Computed values

formula  space group  functional  minimum first-shell distance around Cu [angstrom]  maximum first-shell Cu–neighbour separation r_max [angstrom]
monoclinic CuZr  No. 8  GGA-PBEsol  2.517  3.205
monoclinic lithium cuprate  No. 15  LDA  1.817  1.817
monoclinic Cu2InAlO4  No. 12  GGA-PBEsol  1.837  1.844
monoclinic Au5Cu3Sn8  No. 12  r²SCAN  2.611  2.812
monoclinic Co2Ni3CuAl6  No. 8  GGA-PBE  2.498  2.927
RuPtCu2Al8  C2  GGA-PBE  2.513  2.630